Calculated properties

theta-Al2Cu, ε_biax = +2% in the (001) plane by PET-OMat-S (machine-learned potential) → elastic strain energy 5.787 meV atom⁻¹, average in-plane normal stress (+ tensile, − compressive) 3.113 GPa